First-principles data

m-HfO2 (111) slab in vacuum (P21/c, 5 cation layers), HCl uptake: 3 per 49 Å² per face by r2SCAN+rVV10 (remark: not checked against measurements; sensitive to the arrangement of H; the k-mesh can miss a band edge) => bulk-based electron affinity of the surface with the higher vacuum level 3.73 eV, electron affinity (EA) based on the bulk conduction band edge, on the side where the vacuum level is lower 3.67 eV
free-standing ZrO2 slab (parent phase: polar orthorhombic Pca21, orientation: (111), cation layers: 3), c-axis polarization, per 46 Å² cell: 1 extra OH⁻ on the positive side, 1 extra H⁺ on the negative side by HSE06 on r2SCAN+rVV10 geometries (remark: not checked against measurements; sensitive to the arrangement of H; the k-mesh can miss a band edge) => electron affinity (EA) based on the bulk conduction band edge, on the face with positive polarisation charge 2.12 eV, electron affinity of the P− face measured from the bulk E_C 1.76 eV
vacuum-separated Hf0.5Zr0.5O2 (110) slab containing 6 cation planes and constructed from the tetragonal structure (space group P42/nmc), orientation given in the axes of a 3.6 × 3.6 × 5.2 Å cell, Hf planes alternating with Zr planes, 2 H2O per surface, in-plane cell area 26 Å² by r2SCAN+rVV10 (remark: not checked against measurements; it may have no barrier to the lower form; sensitive to the arrangement of H; only metastable; the k-mesh can miss a band edge) => electron affinity (EA) based on the bulk conduction band edge, averaged over the top and bottom surfaces 1.23 eV